Calculated properties

* ZrTiN2 (R-3m), dilute Bi impurity: DFT (r2SCAN) heat of solution of Bi 5.18 eV, heat of solution of Bi at saturation 5.18 eV, change of volume by one atom of Bi 8.1 Å³